orthorhombic La₂AlTe (space group Cmcm) | r²SCAN | free path beyond which half of the heat is carried at 300 K by the Boltzmann equation in r2SCAN: 40.9 nm | share of the heat-carrying phonons' scattering that is by four-phonon collisions at 300 K by the Boltzmann equation in r2SCAN: 14.0 %
orthorhombic Ba₂AgCoN₂ (space group Pmmm) | r²SCAN | free path beyond which half of the heat is carried at 300 K by the Boltzmann equation in r2SCAN: 17.4 nm | share of the heat-carrying phonons' scattering that is by four-phonon collisions at 300 K by the Boltzmann equation in r2SCAN: 25.1 %
Pd12Cu6Te (space group R-3) | r²SCAN | free path beyond which half of the heat is carried at 300 K by the Boltzmann equation in r2SCAN: 9.4 nm | share of the heat-carrying phonons' scattering that is by four-phonon collisions at 300 K by the Boltzmann equation in r2SCAN: 9.9 %
1T-PtSe₂ | r2SCAN+rVV10 | free path beyond which half of the heat is carried at 300 K by the Boltzmann equation in r2SCAN: 86.9 nm | share of the heat-carrying phonons' scattering that is by four-phonon collisions at 300 K by the Boltzmann equation in r2SCAN: 4.0 %
trigonal MgMn₂Sb₂ (space group P3̄m1) | r²SCAN | free path beyond which half of the heat is carried at 300 K by the Boltzmann equation in r2SCAN: 11.2 nm | share of the heat-carrying phonons' scattering that is by four-phonon collisions at 300 K by the Boltzmann equation in r2SCAN: 11.5 %
La2GaP (space group Cmcm) | r²SCAN | free path beyond which half of the heat is carried at 300 K by the Boltzmann equation in r2SCAN: 35.3 nm | share of the heat-carrying phonons' scattering that is by four-phonon collisions at 300 K by the Boltzmann equation in r2SCAN: 7.4 % | rise in the lattice thermal conductivity in r2SCAN at 300 K with one isotope of each element: 0.2 %
monoclinic Mg₂HgTe₃ (space group Cc) | r²SCAN | free path beyond which half of the heat is carried at 300 K by the Boltzmann equation in r2SCAN: 116.4 nm | mean lattice thermal conductivity with one isotope of each element at 300 K by the Boltzmann equation in r2SCAN: 1.37 W/(m K) | share of the heat-carrying phonons' scattering that is by four-phonon collisions at 300 K by the Boltzmann equation in r2SCAN: 21.9 %
orthorhombic YMoN₂ (space group Pnma) | r²SCAN | free path beyond which half of the heat is carried at 300 K by the Boltzmann equation in r2SCAN: 61.1 nm | share of the heat-carrying phonons' scattering that is by four-phonon collisions at 300 K by the Boltzmann equation in r2SCAN: 2.0 %
hexagonal Ti₄GaAlN₂ (space group P6̄m2) | r²SCAN | free path beyond which half of the heat is carried at 300 K by the Boltzmann equation in r2SCAN: 34.0 nm | share of the heat-carrying phonons' scattering that is by four-phonon collisions at 300 K by the Boltzmann equation in r2SCAN: 5.1 %
hexagonal Y₄InN₃ (space group P6₃/mmc) | r²SCAN | free path beyond which half of the heat is carried at 300 K by the Boltzmann equation in r2SCAN: 16.1 nm | share of the heat-carrying phonons' scattering that is by four-phonon collisions at 300 K by the Boltzmann equation in r2SCAN: 4.9 %
tetragonal Ca₃Ga₂Hf₂SiO₁₂ (space group I4₁/acd) | r²SCAN | free path beyond which half of the heat is carried at 300 K by the Boltzmann equation in r2SCAN: 52.3 nm | share of the heat-carrying phonons' scattering that is by four-phonon collisions at 300 K by the Boltzmann equation in r2SCAN: 5.0 %
CuHg2AlTe4 (space group Pmn21) | r²SCAN | free path beyond which half of the heat is carried at 300 K by the Boltzmann equation in r2SCAN: 69.9 nm | mean lattice thermal conductivity with one isotope of each element at 300 K by the Boltzmann equation in r2SCAN: 1.16 W/(m K) | share of the heat-carrying phonons' scattering that is by four-phonon collisions at 300 K by the Boltzmann equation in r2SCAN: 25.0 %
monoclinic Na₅UO₅ (space group C2/m) | r²SCAN | free path beyond which half of the heat is carried at 300 K by the Boltzmann equation in r2SCAN: 30.9 nm | share of the heat-carrying phonons' scattering that is by four-phonon collisions at 300 K by the Boltzmann equation in r2SCAN: 7.1 %
hexagonal W₅N₆ (space group P6₃/mcm) | r²SCAN | free path beyond which half of the heat is carried at 300 K by the Boltzmann equation in r2SCAN: 114.4 nm | share of the heat-carrying phonons' scattering that is by four-phonon collisions at 300 K by the Boltzmann equation in r2SCAN: 6.5 %
monoclinic Cd₂Sn₂Bi₃P (space group C2) | r2SCAN+rVV10 | free path beyond which half of the heat is carried at 300 K by the Boltzmann equation in r2SCAN: 11.4 nm | share of the heat-carrying phonons' scattering that is by four-phonon collisions at 300 K by the Boltzmann equation in r2SCAN: 24.8 %
tetragonal Tm₂SnTe (space group I4₁/amd) | r2SCAN+rVV10 | free path beyond which half of the heat is carried at 300 K by the Boltzmann equation in r2SCAN: 42.9 nm | share of the heat-carrying phonons' scattering that is by four-phonon collisions at 300 K by the Boltzmann equation in r2SCAN: 11.0 % | rise in the lattice thermal conductivity in r2SCAN with dispersion forces at 300 K with one isotope of each element: 1.36 %